According to HSE06, Mg on the Al site in α-alumina (charge -1) has a Mg–O distance to the 3 nearest O neighbors of 1.94 Å, a Mg–O stretching force constant for the 3 nearest O neighbors of 6.8 eV/Å², an interatomic distance r between Mg and its 4th–6th closest O atoms of 2.08 Å and a radial spring constant between magnesium and the 4th to 6th closest oxygen atoms of 1.7 eV/Å².
At the r2SCAN+rVV10 level, the molybdenum (110) surface with a quarter of its top-layer atoms replaced by palladium (remark: the added element's arrangement is assumed) shows an E$_{vac}$ − E$_{F}$ of 4.67 eV.